Calculated properties

Rb₂Ag₂TiSe₄ (No. 21), fixed K₂Ag₂TiSe₄ cell by r²SCAN (remark: without LO-TO splitting) → maximum zone-center phonon frequency (no LO-TO splitting) 328 cm-1
TiSi3C4 (P-4m2) by GFN1-xTB (tight binding) (remark: without LO-TO splitting) → maximum zone-center phonon frequency (no LO-TO splitting) 767 cm-1
Zn2TiSnO6 (R3), on the lattice of Zn2TiGeO6 by SevenNet-l3i5+D3(BJ) (machine-learned potential) (remark: without LO-TO splitting) → maximum zone-center phonon frequency (no LO-TO splitting) 797 cm-1
MnFeNiGa (No. 216), pressure: 5 GPa by MACE-MPA-0 (machine-learned potential) (remark: without LO-TO splitting) → maximum zone-center phonon frequency (no LO-TO splitting) 247 cm-1